Calculated properties

Q: What does PBEsol+DMFT give for neutral xenon at an interstitial site (Xe_i) in monoclinic CaFeSbO5 in C2/c, no. 15 (32 atoms/cell)?
A: The highest long-lived on-site d-electron moment in the paramagnetic (PM) phase is 4.706 Bohr magnetons and the largest unscreened (instantaneous) d-shell local moment is 4.734 Bohr magnetons.

Task: estimate the PBEsol+DMFT result for trigonal Hf6NiTe2 in P31m, no. 157.
Answer: highest long-lived on-site d-electron moment in the paramagnetic (PM) phase 0.054 Bohr magnetons and largest unscreened (instantaneous) d-shell local moment 1.072 Bohr magnetons

Task: estimate the PBEsol+DMFT result for gold incorporated on the manganese sublattice (Au_Mn) in rhombohedral CdMnBr4 in R-3m, no. 166 (site fraction 1/4).
Answer: highest long-lived on-site d-electron moment in the paramagnetic (PM) phase 4.875 Bohr magnetons and largest unscreened (instantaneous) d-shell local moment 4.887 Bohr magnetons

Task: estimate the PBEsol+DMFT result for CaCoSb2 in P4/nmm.
Answer: highest long-lived on-site d-electron moment in the paramagnetic (PM) phase 0.395 Bohr magnetons, largest unscreened (instantaneous) d-shell local moment 1.397 Bohr magnetons and ratio of the quasiparticle effective mass to the band mass 1.504

Task: estimate the PBEsol+DMFT result for V3S4 in P63/m.
Answer: highest long-lived on-site d-electron moment in the paramagnetic (PM) phase 0.433 Bohr magnetons and largest unscreened (instantaneous) d-shell local moment 1.886 Bohr magnetons

Q: What does PBEsol+DMFT give for cesium incorporated on the potassium sublattice (Cs_K) in monoclinic K2H2FeOF5 in C2/c, no. 15 (site fraction 1/8)?
A: The highest long-lived on-site d-electron moment in the paramagnetic (PM) phase is 4.796 Bohr magnetons and the largest unscreened (instantaneous) d-shell local moment is 4.815 Bohr magnetons.

Q: What does PBEsol+DMFT give for tetragonal Hf4VN4 in I4/m, no. 87?
A: The highest long-lived on-site d-electron moment in the paramagnetic (PM) phase is 0.623 Bohr magnetons, the largest unscreened (instantaneous) d-shell local moment is 1.912 Bohr magnetons and the ratio of the quasiparticle effective mass to the band mass is 1.427.

Task: estimate the PBEsol+DMFT result for yttrium incorporated on the lanthanum sublattice (Y_La) (17-fold site) in monoclinic La3Ru2Zn9 in C2/m, no. 12 (site fraction 1/6).
Answer: highest long-lived on-site d-electron moment in the paramagnetic (PM) phase 0.108 Bohr magnetons and largest unscreened (instantaneous) d-shell local moment 1.402 Bohr magnetons

Task: estimate the PBEsol+DMFT result for the (100) face of tetragonal SrNiSi3 in I4mm, no. 107 (thickness t = 6.2 Å).
Answer: highest long-lived on-site d-electron moment in the paramagnetic (PM) phase 0.056 Bohr magnetons, largest unscreened (instantaneous) d-shell local moment 0.974 Bohr magnetons and ratio of the quasiparticle effective mass to the band mass 1.082

Q: What does PBEsol+DMFT give for beryllium incorporated on the germanium sublattice (Be_Ge) in hexagonal Mn3Ge in P63/mmc, no. 194 (doped with 16.7% beryllium)?
A: The highest long-lived on-site d-electron moment in the paramagnetic (PM) phase is 1.520 Bohr magnetons and the largest unscreened (instantaneous) d-shell local moment is 2.416 Bohr magnetons.

Task: estimate the PBEsol+DMFT result for monoclinic Cs2Ag2CrTe4 in C2/m, no. 12.
Answer: highest long-lived on-site d-electron moment in the paramagnetic (PM) phase 3.564 Bohr magnetons and largest unscreened (instantaneous) d-shell local moment 3.750 Bohr magnetons

Q: What does PBEsol+DMFT give for rhombohedral PdPt3Se8 in R-3, no. 148?
A: The highest long-lived on-site d-electron moment in the paramagnetic (PM) phase is 0.064 Bohr magnetons, the largest unscreened (instantaneous) d-shell local moment is 0.879 Bohr magnetons and the ratio of the quasiparticle effective mass to the band mass is 1.013.

Task: estimate the PBEsol+DMFT result for a neutral sulfur monovacancy (V_S) (next to 1 Ag and 3 Cr) in rhombohedral Ag2Cr3TaS8 in R-3m, no. 166 (28 atoms/cell).
Answer: highest long-lived on-site d-electron moment in the paramagnetic (PM) phase 3.288 Bohr magnetons and largest unscreened (instantaneous) d-shell local moment 3.493 Bohr magnetons

Task: estimate the PBEsol+DMFT result for hexagonal MoSi2C3 in P63mc, no. 186.
Answer: highest long-lived on-site d-electron moment in the paramagnetic (PM) phase 0.162 Bohr magnetons and largest unscreened (instantaneous) d-shell local moment 1.750 Bohr magnetons

Task: estimate the PBEsol+DMFT result for hexagonal Fe3Ge.
Answer: highest long-lived on-site d-electron moment in the paramagnetic (PM) phase 1.580 Bohr magnetons and largest unscreened (instantaneous) d-shell local moment 2.241 Bohr magnetons

Q: What does PBEsol+DMFT give for the (100) face of tetragonal TiW2Mn in P4/nmm, no. 129 (thickness t = 4.3 Å)?
A: The highest long-lived on-site d-electron moment in the paramagnetic (PM) phase is 2.379 Bohr magnetons and the largest unscreened (instantaneous) d-shell local moment is 2.962 Bohr magnetons.